Within r²SCAN+rVV10 with HSE06 band edges, the cubic ScNiSb(100)/cubic SrS(100) interface is found to have a valence offset (film less substrate) of 3.17 eV and a conduction offset (film less substrate) of 0.113 eV.

Within r²SCAN+rVV10 with HSE06 band edges, the cubic CdTe(110)/cubic Cu₃NbSe₄(110) interface is found to have a valence offset (film less substrate) of 0.143 eV and a conduction offset (film less substrate) of -0.714 eV.

Imma NiFe2O4(100) [spinel (110)] on P4mm BaTiO3(110) was studied in r²SCAN+rVV10 with HSE06 band edges, where its valence offset (film less substrate) equals 0.949 eV and its conduction offset (film less substrate) equals 0.178 eV.

the hexagonal Al₅C₃N(0001)/cubic ThO₂(111) interface was studied in r²SCAN+rVV10 with HSE06 band edges, where its valence offset (film less substrate) equals 2.61 eV and its conduction offset (film less substrate) equals -1.13 eV.

Within r²SCAN+rVV10 with HSE06 band edges, the tetragonal SrWO₄(001)/pyrochlore La₂Sn₂O₇(100) interface is found to have a valence offset (film less substrate) of 0.765 eV and a conduction offset (film less substrate) of 2.27 eV.

the α-B₆O(011̄2)/corundum-type Cr₂O₃(011̄2) interface was studied in r²SCAN+rVV10 with HSE06 band edges, where its valence offset (film less substrate) equals 2.24 eV and its conduction offset (film less substrate) equals 0.503 eV.

Within r²SCAN+rVV10 with HSE06 band edges, the cubic RuS₂(100)/cubic CuBr(100) interface is found to have a valence offset (film less substrate) of 0.116 eV and a conduction offset (film less substrate) of -0.322 eV.

the hexagonal BN(0001)/rhombohedral YOF(0001) interface was studied in r²SCAN+rVV10 with HSE06 band edges, where its valence offset (film less substrate) equals 0.888 eV and its conduction offset (film less substrate) equals -0.254 eV.

the antifluorite K₂S(111)/hexagonal MoSe₂(0001) interface, fit 2 was studied in r²SCAN+rVV10 with HSE06 band edges, where its valence offset (film less substrate) equals 0.641 eV and its conduction offset (film less substrate) equals 2.59 eV.

the trigonal MgI₂(0001)/trigonal CaMg₂N₂(0001) interface was studied in r²SCAN+rVV10 with HSE06 band edges, where its valence offset (film less substrate) equals -3.16 eV and its conduction offset (film less substrate) equals -2.32 eV.

the cubic BaF₂(110)/zinc-blende BN(110) interface was studied in r²SCAN+rVV10 with HSE06 band edges, where its valence offset (film less substrate) equals -2.87 eV and its conduction offset (film less substrate) equals 0.169 eV.

the tetragonal TeO₂(101)/tetragonal MgF₂(100) interface was studied in r²SCAN+rVV10 with HSE06 band edges, where its valence offset (film less substrate) equals 3.42 eV and its conduction offset (film less substrate) equals -2.08 eV.

Within r²SCAN+rVV10 with HSE06 band edges, the tetragonal AlInP₂(100) [zincblende (110)]/trigonal BaZnO₂(011̄2) interface is found to have a valence offset (film less substrate) of 1.21 eV and a conduction offset (film less substrate) of -0.586 eV.

Within r²SCAN+rVV10 with HSE06 band edges, the trigonal SiO₂(011̄1)/trigonal GaAsO₄(011̄2) interface is found to have a valence offset (film less substrate) of 0.118 eV and a conduction offset (film less substrate) of 2.67 eV.

Fd-3m Mg2GeO4(111) on P-3m1 Mg3Nb6O11(0001) was studied in r²SCAN+rVV10 with HSE06 band edges, where its valence offset (film less substrate) equals -3.74 eV and its conduction offset (film less substrate) equals 0.326 eV.

Within r²SCAN+rVV10 with HSE06 band edges, I-42d AgAlSe2(101) on R3m InSe(0001) is found to have a valence offset (film less substrate) of -0.239 eV and a conduction offset (film less substrate) of 0.950 eV.

Within r²SCAN+rVV10 with HSE06 band edges, P63/mmc WS2(0001) on P63/mmc LiO(0001) is found to have a valence offset (film less substrate) of -0.0630 eV and a conduction offset (film less substrate) of -2.92 eV.

the cubic RbCl(100)/monoclinic ZrO₂(111̄) interface was studied in r²SCAN+rVV10 with HSE06 band edges, where its valence offset (film less substrate) equals -0.207 eV and its conduction offset (film less substrate) equals 0.884 eV.

the cubic PbSe(110)/tetragonal CuGaS₂(110) interface was studied in r²SCAN+rVV10 with HSE06 band edges, where its valence offset (film less substrate) equals 0.248 eV and its conduction offset (film less substrate) equals -1.63 eV.

F-43m ScNiBi(110) on P-4m2 Ga2AsP(112) [zincblende (110)] was studied in r²SCAN+rVV10 with HSE06 band edges, where its valence offset (film less substrate) equals 0.802 eV and its conduction offset (film less substrate) equals -0.754 eV.

Within r²SCAN+rVV10 with HSE06 band edges, the tetragonal Sr₄As₂O(001)/cubic perovskite RbGeI₃(110) interface is found to have a valence offset (film less substrate) of 0.203 eV and a conduction offset (film less substrate) of 1.59 eV.

Within r²SCAN+rVV10 with HSE06 band edges, the pyroxene-type BiGaO₃(001)/cubic AlP(110) interface is found to have a valence offset (film less substrate) of -1.42 eV and a conduction offset (film less substrate) of -0.742 eV.

P21/c ZrO2(110) on I4/mmm Sr4P2O(101), fit 2 was studied in r²SCAN+rVV10 with HSE06 band edges, where its valence offset (film less substrate) equals -2.71 eV and its conduction offset (film less substrate) equals 0.587 eV.

Within r²SCAN+rVV10 with HSE06 band edges, the orthorhombic PrScO₃(100)/cubic GaP(110) interface (remark: 4f levels left out) is found to have a valence offset (film less substrate) of -2.73 eV and a conduction offset (film less substrate) of 1.12 eV.

F-43m AlP(110) on Pmc21 ScAlN2(010) [wurtzite (10-10)], fit 2 was studied in r²SCAN+rVV10 with HSE06 band edges, where its valence offset (film less substrate) equals 1.39 eV and its conduction offset (film less substrate) equals -0.556 eV.

Within r²SCAN+rVV10 with HSE06 band edges, the tetragonal SnO(001)/cubic AgCl(100) interface is found to have a valence offset (film less substrate) of 0.950 eV and a conduction offset (film less substrate) of -1.17 eV.

Within r²SCAN+rVV10 with HSE06 band edges, R-3 CaMgC2O6(10-14) on F-43m AgI(111)A, fit 2 is found to have a valence offset (film less substrate) of -2.29 eV and a conduction offset (film less substrate) of 2.63 eV.

Within r²SCAN+rVV10 with HSE06 band edges, the chalcopyrite CuBS₂(103)/orthorhombic FeP₂(001) interface is found to have a valence offset (film less substrate) of -0.455 eV and a conduction offset (film less substrate) of 0.667 eV.

Within r²SCAN+rVV10 with HSE06 band edges, the cubic LiBr(100)/cubic Ge(100) interface is found to have a valence offset (film less substrate) of -3.00 eV and a conduction offset (film less substrate) of 2.46 eV.

the rhombohedral KNdTe₂(101̄4)/orthorhombic AlTaO₄(010) interface was studied in r²SCAN+rVV10 with HSE06 band edges (remark: 4f levels left out), where its valence offset (film less substrate) equals 2.98 eV and its conduction offset (film less substrate) equals -0.415 eV.

I4/mmm Ba3In2O6(001) on Fdd2 Sr3P4(100) was studied in r²SCAN+rVV10 with HSE06 band edges, where its valence offset (film less substrate) equals -1.49 eV and its conduction offset (film less substrate) equals -0.878 eV.

the trigonal Pr₂O₂S(011̄1)/cubic Si(100) interface was studied in r²SCAN+rVV10 with HSE06 band edges (remark: 4f levels left out), where its valence offset (film less substrate) equals -2.32 eV and its conduction offset (film less substrate) equals 0.440 eV.